{"formula": "wurtzite aluminum nitride", "sg": "P63mc, No. 186", "case": "nitrogen on the aluminum site (N_Al), charge +3, spin 1/2, about Cs symmetry, nucleus: N with 3 Al at 1.88 to 1.91 Å, with the most spin", "xc": "r2SCAN on HSE06 geometries", "remark": "in a test radical the isotropic part was over 25% off the all-electron value", "isotropic ¹⁴N hfcc [MHz]": 47.1, "b(¹⁴N) in A∥ = a + 2b [MHz]": 37.4}
{"formula": "β-silicon nitride", "sg": "P63/m, No. 176", "case": "gold interstitial (Au_i), charge 0, spin 1/2, about C3h symmetry, nucleus: N with 3 Si at 1.74 to 1.75 Å, 2.88 Å from the atom with the most spin, mean of 6 alike", "xc": "PBEsol on HSE06 geometries", "isotropic ¹⁴N hfcc [MHz]": 3.86, "b(¹⁴N) in A∥ = a + 2b [MHz]": 1.43, "¹⁴N quadrupole coupling constant e²qQ/h [MHz]": -2.12, "Voronoi spin population of the atom [electrons]": 0.032}